Calculated properties

CuAu-ordered Ga2AsP [P-4m2], C on P's site, in the growth that favours it most by r2SCAN with HSE06 band edges => formation energy with the Fermi level at midgap 1.32 eV
double perovskite Ba2NbO6Tm, missing Ba atom (v_Ba) by r2SCAN with HSE06 band edges (remark: further charges may be stable) => luminescence band width at room temperature for capture of an electron by the defect with charge -1 0.66 eV